Compound & Functional & Remark & Result \\
\hline
I4/mmm PbF4(001) on R-3 CaSnF6(11-20) & r2SCAN+rVV10 & - & work of separation 0.487 J/m²; shortest distance across 2.18 Å; interface dipole 0.249 eV \\
tetragonal magnesium fluoride (100)/tetragonal scandium phosphate (110) interface, coincidence cell 2 & r2SCAN+rVV10 & - & work of separation 1.66 J/m²; shortest distance across 1.95 Å; interface dipole 0.888 eV \\
orthorhombic lanthanum indate (100)/tetragonal copper gallium diselenide (110) interface & r2SCAN+rVV10 & - & work of separation 1.10 J/m²; shortest distance across 1.89 Å; interface dipole -1.06 eV \\
monoclinic zirconium trisulfide (001)/cubic lanthanum zirconate (110) interface & r2SCAN+rVV10 & - & work of separation 0.301 J/m²; shortest distance across 3.07 Å; interface dipole -0.0939 eV \\
double-layer CoTe$_{2}$ & r2SCAN+rVV10 & this method failed a lab check: work of separation & work of separation 0.773 J/m² \\
P63mc CdS(11-20) on P-3m1 CaMg2N2(10-11) & r2SCAN+rVV10 & - & work of separation 0.676 J/m²; shortest distance across 2.30 Å; interface dipole 1.97 eV \\
rhombohedral Ti$_{5}$Al$_{2}$C$_{3}$(0001)/cubic magnesium oxide (100) interface & r2SCAN+rVV10 & this method failed a lab check: work of separation & work of separation 0.876 J/m² \\
trigonal SrZn$_{2}$As$_{2}$(0001)/cubic cadmium sulfide (111)A interface & r2SCAN+rVV10 & - & work of separation 0.928 J/m²; shortest distance across 2.54 Å; interface dipole 0.548 eV \\